DFT results

With r²SCAN, we obtain for Li$_3$Pd$_2$ZnSi$_2$ [R3m, No. 160] a magnetic moment per atom of 0.0 Bohr magnetons per atom. Calculations on NaCa$_2$MgPd$_2$Cd$_4$ [P4/mbm, No. 127] with r²SCAN yield a magnetic moment per atom of 0.0 Bohr magnetons per atom. With HSE06+D3, we obtain for KPS$_2$ [C2/c, No. 15] a magnetic moment per atom of 0.0 Bohr magnetons per atom. With r²SCAN, we obtain for Y$_2$ScTc [Pnma, No. 62] a magnetic moment per atom of 0.0 Bohr magnetons per atom. Calculations on PbTiSiO5 [C2/c] with r²SCAN yield a magnetic moment per atom of 0.0 Bohr magnetons per atom. Calculations on L21 Pd$_2$ZrIn with r²SCAN yield a magnetic moment per atom of 0.0 Bohr magnetons per atom. Calculations on Ca$_5$As$_3$H [P6$_3$/mcm, No. 193] with HSE06 yield a magnetic moment per atom of 0.0 Bohr magnetons per atom. With r²SCAN, we obtain for TiSe3 [Pmmn] a magnetic moment per atom of 0.0 Bohr magnetons per atom. Calculations on ZrGa$_5$ [Cmmm, No. 65] with r²SCAN yield a magnetic moment per atom of 0.0 Bohr magnetons per atom. With r²SCAN, we obtain for magnesium indate [Imma, No. 74] a magnetic moment per atom of 0.0 Bohr magnetons per atom. Calculations on ZrHg$_7$ [Fm$\bar{3}$m, No. 225] with r²SCAN yield a magnetic moment per atom of 0.2 Bohr magnetons per atom. Calculations on Pd$_2$AgBi [Fm$\bar{3}$m, No. 225] with r²SCAN yield a magnetic moment per atom of 0.0 Bohr magnetons per atom. Calculations on elpasolite LaNaCs$_{2}$F$_{6}$ [Fm$\bar{3}$m] with r²SCAN yield a magnetic moment per atom of 0.0 Bohr magnetons per atom. Calculations on ilmenite-type zinc metasilicate with HSE06 yield a magnetic moment per atom of 0.0 Bohr magnetons per atom. With r²SCAN, we obtain for Sr$_2$MgTeO$_6$ [R$\bar{3}$, No. 148] a magnetic moment per atom of 0.0 Bohr magnetons per atom. With r²SCAN, we obtain for AlSn$_4$Ta$_3$O$_{13}$ [P1, No. 1] a magnetic moment per atom of 0.0 Bohr magnetons per atom. With PBEsol, we obtain for YNb$_4$TcOs$_4$ [P4/mmm, No. 123] a magnetic moment per atom of 0.0 Bohr magnetons per atom. With r²SCAN, we obtain for BaAlSiH [P3m1, No. 156] a magnetic moment per atom of 0.0 Bohr magnetons per atom. Calculations on zirconium(IV) bromide [I$\bar{4}$2m, No. 121] with r²SCAN+rVV10 yield a magnetic moment per atom of 0.0 Bohr magnetons per atom. Calculations on NaTlS [P4/nmm] with HSE06 yield a magnetic moment per atom of 0.0 Bohr magnetons per atom. Calculations on ZnMnO$_3$ [R$\bar{3}$, No. 148] with r²SCAN+U yield a magnetic moment per atom of 0.6 Bohr magnetons per atom. Calculations on AgCuI$_2$ [P$\bar{4}$m2, No. 115] with r²SCAN yield a magnetic moment per atom of 0.0 Bohr magnetons per atom. Calculations on tungstic oxide [I4mm, No. 107] with r²SCAN+D4 yield a magnetic moment per atom of 0.0 Bohr magnetons per atom. With r²SCAN+rVV10, we obtain for MgTi2O2(PO4)2 [P21/c] a magnetic moment per atom of 0.0 Bohr magnetons per atom.